Calculated properties

* Ag3Au3GaSb (R3m): DFT-PBE ΔE<sub>f</sub> 0.0 eV/atom